Calculated properties

* ScSbTe<sub>3</sub> (space group #62): r²SCAN+D4 volume 33 Å^3/atom
* Sn2Si2O7 (space group P-1): r²SCAN+rVV10 compression modulus 105 GPa
* SrPtIn<sub>2</sub> (space group #63): G₀W₀@r²SCAN hot-electron lifetime at 2 eV (G0W0) 11.0 fs, G₀W₀ IMFP for 2 eV electrons 5.1 nm, G₀W₀ IMFP for 5 eV electrons 1.1 nm, inelastic lifetime τ of 2 eV holes in the G0W0 approximation 6.5 fs, hot-hole inelastic mean free path λ<sub>h</sub> at 2 eV from one-shot GW 2.7 nm
* Cu<sub>3</sub>TaSe<sub>3</sub>S (space group #160): r²SCAN BTE-calculated LTC along the a axis at 300 K using r2SCAN 5.26 W m⁻¹ K⁻¹, κ<sub>ph</sub>(300 K) parallel to b from the Peierls–Boltzmann equation at the r²SCAN level 5.26 W m⁻¹ K⁻¹, κ<sub>L</sub> along c at 300 K (r2SCAN-BTE) 4.92 W m⁻¹ K⁻¹, MFP below which phonons contribute 50% of κ<sub>lat</sub> at 300 K (r²SCAN, BTE) 103.0 nm, lattice contribution to the thermal conductivity at 300 K (directional average, single isotope per element, r2SCAN + BTE) 5.21 W m⁻¹ K⁻¹, four-phonon scattering fraction for heat-carrying modes at 300 K from the Boltzmann transport equation with r2SCAN 10.0 %
* GaTeCl (space group Pnnm), (010) surface: r²SCAN+rVV10 ionisation energy 6.8 eV
* CaTi2SnO6 (space group Pmn21): HSE06 net spin moment 0.0 μB/atom
* roquesite (copper indium disulfide), (101)-oriented surface: r²SCAN surface energy per unit area 0.5 J/m^2
* Ru3PdGa4 (space group Pmmm): r²SCAN+rVV10 volume 14 Å^3/atom
* K<sub>3</sub>AsSe<sub>3</sub> (space group #198): strained cells' stresses (r²SCAN+rVV10) P-wave modulus M as provided to AMSET 29 GPa
* GeS2 (space group P63mc), element: Ge: r²SCAN+rVV10, harmonic lowest Γ-point optical phonon frequency (r2SCAN, negative if imaginary) 29 cm^-1, largest vibrational wavenumber at the Brillouin-zone centre (r2SCAN, LO shift omitted) 414 cm^-1, lowest r2SCAN vibrational frequency among modes that double the unit cell (negative for an imaginary mode) 21 cm^-1, r2SCAN imaginary soft-mode frequency (most negative value, 0 if none) 0 cm^-1, maximum phonon energy ħω_max (r²SCAN) 414 cm^-1, centre of gravity of the r²SCAN vibrational density of states 231 cm^-1
* IrSbSe4 (space group P21/c): r²SCAN+rVV10 volume 24 Å^3/atom
* BeGaON (space group #29): HSE06 computed minimum vertical gap between the valence and conduction bands 4.85 eV, theoretical density 4.97 g/cc, signed distance to the hull of all other phases (positive above) 170 meV atom⁻¹